DFT results

r2SCAN meta-GGA run on La₃Nb₈O₂₄ (C2/m), (201̄) surface, top layer a half layer of La₂O₂, then 2 O finished: half the trace of the surface stress tensor (tensile positive) = -1.6 N/m
r2SCAN meta-GGA run on YVB4 (Pbam), (211) surface, ending in YVB4 over YVB4 finished: half the trace of the surface stress tensor (tensile positive) = 1.9 N/m
r2SCAN meta-GGA run on eta2-CuAl (C2/m), (010) surface, top layer CuAl, then CuAl finished: half the trace of the surface stress tensor (tensile positive) = 2.7 N/m
r2SCAN meta-GGA run on Ba₂UO₂(PO₄)₂ (C2/m), (201̄) surface, top layer Ba, then O finished: half the trace of the surface stress tensor (tensile positive) = -0.2 N/m
r2SCAN meta-GGA run on HfTi3C4 (Pm-3m), (110) surface, ending in half a plane of Ti2C2 over HfTiC2 finished: half the trace of the surface stress tensor (tensile positive) = 0.9 N/m
r2SCAN meta-GGA run on La₂Rh₃Al₉ (Cmcm), (100) surface, top layer LaRhAl₂, then Al finished: half the trace of the surface stress tensor (tensile positive) = 2.0 N/m
r2SCAN meta-GGA run on Ta (tantalum) (P4̄2₁m), (100) surface, top layer Ta, then 2 Ta finished: half the trace of the surface stress tensor (tensile positive) = 3.1 N/m
r2SCAN meta-GGA run on Y₂(CN₂)₃ (yttrium carbodiimide) (C2/m), (110) surface, top layer CN₂, then Y finished: half the trace of the surface stress tensor (tensile positive) = -0.1 N/m